Computed values

Task: estimate the r2SCAN+rVV10//rev-vdW-DF2 result for the reaction Ru(EtCp)2* → Ru(EtCp)* + (EtCp)* on Ru(0001) precovered with 0.6 (EtCp) per nm² (slab cell with a surface area of 1.59 nm²) (remark: the same calculation in rev-vdW-DF2 missed its lab check on clean surfaces' barriers; any barrier to entering the layer is left out; DFT didn't follow the whole path).
Answer: energy of the transition state relative to the gas-phase reactant -0.22 eV